## Ta11CdSe24 [P31m]
OFR2 results
density of states within about 0.4 eV of the Fermi level: 0.610 states/eV per atom

## ScInTe2 (scandium indium telluride) [#160], substitutional As on the Te site (As_Te) (site 1 of 2), on 1 of 14 sublattice sites
SG4 results
density of states within about 0.4 eV of the Fermi level: 0.156 states/eV per atom

## B2 RuV [#221], substitutional Nb on the vanadium site (Nb_V), on 1 of 16 sublattice sites
HSE12s results
density of states within about 0.4 eV of the Fermi level: 0.680 states/eV per atom

## intermetallic ZrPdCuIn [#216]
DFT (PBEsol) results
density of states within about 0.4 eV of the Fermi level: 0.423 states/eV per atom

## Sr3RuO6 (strontium ruthenium oxide) [#148], neutral O-site vacancy (V_O) (site 2 of 2), simulation box of 40 atoms
hybrid DFT (HSE06) results
density of states within about 0.4 eV of the Fermi level: 0.075 states/eV per atom
spin polarisation near the Fermi level: 97.89 %
net spin moment of the cell: 10 μB
largest spin moment on one atom: 1.845 μB

## TiSn2PtSe8 (titanium tin platinum selenide) [#1]
HISS results
density of states within about 0.4 eV of the Fermi level: 0.132 states/eV per atom

## Hf2S (dihafnium sulfide) [#194], substitutional Fe on the Hf site (Fe_Hf), on 1 of 16 sublattice sites
DFT (PBEsol) results
density of states within about 0.4 eV of the Fermi level: 0.532 states/eV per atom
spin polarisation near the Fermi level: -14.58 %
net spin moment of the cell: 3.546 μB
largest spin moment on one atom: 2.821 μB

## WSi2C3 [#156], neutral H interstitial (H_i), simulation box of 24 atoms
DFT (LDA) results
density of states within about 0.4 eV of the Fermi level: 0.293 states/eV per atom

## intermetallic Ba2Pt3PdZn4 [#115], neutral Zn-on-Pt antisite (Zn_Pt) (4-fold site), simulation box of 30 atoms
r2SCAN+D3(BJ)-ATM results
density of states within about 0.4 eV of the Fermi level: 0.343 states/eV per atom

## Fe5Co [P-3m1], Zn substituting for Fe (site 2 of 5), 10% Zn
OFR2 results
remark: doubtful: the cells may be in different spin or electronic states, so their differences needn't come from the stated change
density of states within about 0.4 eV of the Fermi level: 1.105 states/eV per atom

## intermetallic Ti6Ru5Ir [#71], substitutional Sc on the Ti site (Sc_Ti) (next to 2 Ir and 6 Ru), on 1 of 12 sublattice sites
hybrid DFT (HSE06) results
density of states within about 0.4 eV of the Fermi level: 0.193 states/eV per atom

## Sr2Ni4SnAs3 [P-4m2], Bi substituting for Sn, 1 in 4
r2SCAN+rVV10 results
density of states within about 0.4 eV of the Fermi level: 0.599 states/eV per atom

## Sr5Ca2 [C2/m], Ba substituting for Ca, 1 in 8
DFT (PBEsol) results
density of states within about 0.4 eV of the Fermi level: 1.353 states/eV per atom

## Ba2MgAl3Ge4 [P-4m2], neutral Al vacancy (4-fold site), 30-atom cell
hybrid DFT (HSE06) results
density of states within about 0.4 eV of the Fermi level: 0.151 states/eV per atom

## intermetallic Ca2Pt3PdAl4 [#115], neutral Pt-site vacancy (V_Pt) (4-fold site), simulation box of 40 atoms
v2-sregTM results
density of states within about 0.4 eV of the Fermi level: 0.465 states/eV per atom

## In2Ag4BiSb [Amm2]
optB88-vdW results
density of states within about 0.4 eV of the Fermi level: 0.366 states/eV per atom

## intermetallic PdSn2 [#225], neutral O interstitial (O_i), simulation box of 24 atoms
DFT (r2SCAN) results
density of states within about 0.4 eV of the Fermi level: 0.353 states/eV per atom

## intermetallic SrRu2IrGa4 [#166], neutral Ru-on-Sr antisite (Ru_Sr), simulation box of 32 atoms
hybrid DFT (HSE06) results
density of states within about 0.4 eV of the Fermi level: 0.427 states/eV per atom

## perovskite TiYO3, substitutional Sc on the Y site (Sc_Y), on 1 of 8 sublattice sites
DFT (PBEsol) results
density of states within about 0.4 eV of the Fermi level: 0.397 states/eV per atom
spin polarisation near the Fermi level: 60.03 %
net spin moment of the cell: 7.962 μB
largest spin moment on one atom: 0.674 μB

## Ni12P5 (nickel phosphide) [#2], neutral Ni-on-P antisite (Ni_P) (10-fold site), simulation box of 34 atoms
hybrid DFT (HSE06) results
density of states within about 0.4 eV of the Fermi level: 0.351 states/eV per atom

## intermetallic Sc2ZrPd [#123], neutral Sc-on-Zr antisite (Sc_Zr), simulation box of 32 atoms
vdW-DF3-opt2 results
density of states within about 0.4 eV of the Fermi level: 1.127 states/eV per atom

## fluorite-type cobalt disilicide [#225], substitutional Ir on the Co site (Ir_Co), on 1 of 8 sublattice sites
DFT (PBEsol) results
density of states within about 0.4 eV of the Fermi level: 0.356 states/eV per atom

## 1T-zirconium ditelluride [#164], substitutional Ba on the Zr site (Ba_Zr), on 1 of 9 sublattice sites
rev-vdW-DF2 results
density of states within about 0.4 eV of the Fermi level: 0.355 states/eV per atom

## intermetallic BaPtZn3 [#107]
DFT (r2SCAN) results
density of states within about 0.4 eV of the Fermi level: 0.474 states/eV per atom

## α-VSr2O4 [#139], substitutional In on the vanadium site (In_V), on 1 of 5 sublattice sites
vdW-DF2 results
density of states within about 0.4 eV of the Fermi level: 0.250 states/eV per atom
spin polarisation near the Fermi level: 71.87 %
net spin moment of the cell: 2.981 μB
largest spin moment on one atom: 0.682 μB

## intermetallic Y4Cu2ZnGa [#166]
DFT (LDA) results
density of states within about 0.4 eV of the Fermi level: 0.891 states/eV per atom

## intermetallic V2Al3 [#83], substitutional Cd on the Al site (Cd_Al) (next to 6 Al and 6 V), on 1 of 18 sublattice sites
mBEEF results
density of states within about 0.4 eV of the Fermi level: 0.635 states/eV per atom

## AgMnSe2 (silver manganese selenide) [#160], substitutional Ga on the Mn site (Ga_Mn), on 1 of 7 sublattice sites
DFT (r2SCAN) results
remark: not the ground state
density of states within about 0.4 eV of the Fermi level: 0.322 states/eV per atom
spin polarisation near the Fermi level: 96.70 %
net spin moment of the cell: 24 μB
largest spin moment on one atom: 4.103 μB

## PdNb2S4Se2 [C2/m]
rev-vdW-DF2 results
density of states within about 0.4 eV of the Fermi level: 0.178 states/eV per atom

## Nb6Mo5Ge (niobium molybdenum germanide) [#12]
r2SCAN+rVV10+SOC results
density of states within about 0.4 eV of the Fermi level: 0.585 states/eV per atom

## Ru2Ir2Co [Immm]
DFT (PBEsol) results
density of states within about 0.4 eV of the Fermi level: 1.060 states/eV per atom
spin polarisation near the Fermi level: -2.25 %
largest spin moment on one atom: 0.784 μB

## Ta3TiC2Sn2 [#156], neutral C-site vacancy (V_C) (next to 6 Ta), simulation box of 32 atoms
hybrid DFT (HSE06) results
density of states within about 0.4 eV of the Fermi level: 0.419 states/eV per atom